formula & functional & result \\
\hline
hexagonal TiB$_2$(0001) on top of orthorhombic CaSO$_4$(001) & r2SCAN+rVV10 & minimum atom–atom distance between film and substrate 2.04 Å; interfacial dipole shift 1.87 eV \\
body-centered tetragonal In(001) on top of rock-salt PbPo(100) & r2SCAN+rVV10 & minimum atom–atom distance between film and substrate 3.35 Å; interfacial dipole shift 0.0909 eV \\
tetragonal CoPt(101) on top of hexagonal Ti$_2$GaC(0001) & r2SCAN+rVV10 & minimum atom–atom distance between film and substrate 2.46 Å \\
hexagonal MnSb(10$\bar{1}$1) on top of tetragonal PrOBr(001) & r2SCAN+rVV10 & minimum atom–atom distance between film and substrate 2.67 Å; interfacial dipole shift 0.217 eV \\
fcc Ag(100) on top of monoclinic Ag$_2$SiS$_3$(001) & r2SCAN+rVV10 & minimum atom–atom distance between film and substrate 2.76 Å; interfacial dipole shift -0.279 eV \\
rhombohedral As(0001) on top of tetragonal Cu$_2$HgGeS$_4$(110) & r2SCAN+rVV10 & minimum atom–atom distance between film and substrate 2.34 Å; interfacial dipole shift -0.643 eV \\
orthorhombic Cu$_2$SnTe$_3$(010) on top of cubic CoCr$_2$O$_4$(110) & r2SCAN+rVV10 & minimum atom–atom distance between film and substrate 1.95 Å; interfacial dipole shift -0.293 eV \\
rhombohedral CaPtF$_6$(11$\bar{2}$0) on top of cubic Si(100) & r2SCAN+rVV10 & minimum atom–atom distance between film and substrate 1.58 Å; interfacial dipole shift 1.96 eV \\